Formula, Method, Remark, Reaction energy (each species adsorbed separately) [eV]
Ru(C₂H₄)* → Ru* + C₂H₄* on the Ru(101̄5) surface, r2SCAN+rVV10//rev-vdW-DF2, this method puts whole depositions too far uphill, -0.01